Within rev-vdW-DF2, adsorbed SiCl$_3$I on Si-terminated CoSi$_2$(111) is found to have a ΔZPVE on adsorption of 0.02 eV, a net charge of the adsorbed species by Bader analysis of -0.03 e, a work function change upon adsorption at one adsorbate per 1.12 nm² of -0.08 eV and a highest-frequency harmonic mode of the adsorbate of 578 cm⁻¹. Within rev-vdW-DF2, Al(N(CH$_3$)$_2$)Cl$_2$ on the Al/Co-terminated CoAl(110) surface (remark: some starts fell apart, so it may be short-lived) is found to have a ΔZPVE on adsorption of 0.02 eV, a net charge of the adsorbed species by Bader analysis of -0.24 e, a work function change upon adsorption at one adsorbate per 0.91 nm² of 0.09 eV and a highest-frequency harmonic mode of the adsorbate of 3017 cm⁻¹. Within rev-vdW-DF2, HCHO adsorbed on the Mo(321) surface is found to have a ΔZPVE on adsorption of 0.04 eV, a net charge of the adsorbed species by Bader analysis of -0.99 e, a work function change upon adsorption at one adsorbate per 1.11 nm² of -0.05 eV and a highest-frequency harmonic mode of the adsorbate of 2944 cm⁻¹. SiBr2 adsorbed on Si-terminated C49-TiSi2(021) (axes a < c < b) was studied in rev-vdW-DF2 (remark: some starts fell apart, so it may be short-lived), where its ΔZPVE on adsorption equals 0.04 eV, its net charge of the adsorbed species by Bader analysis equals -0.20 e, its work function change upon adsorption at one adsorbate per 1.36 nm² equals 0.15 eV and its highest-frequency harmonic mode of the adsorbate equals 399 cm⁻¹.